Computed values

Compound	Space group	System	Method	Remark	Highest Γ-point phonon frequency [cm-1]
ZrVRu$_{2}$	#225	-	DFT (PBEsol)	without LO-TO splitting	220
Pd$_{2}$Ag$_{2}$Al	#139	-	HSE06 hybrid DFT	without LO-TO splitting	330
ScSeF	#129	-	DFT (PBEsol)	without LO-TO splitting	347
BaSrTe$_{2}$	#166	+1.5% uniaxial strain along [11-20]	r2SCAN meta-GGA	without LO-TO splitting	132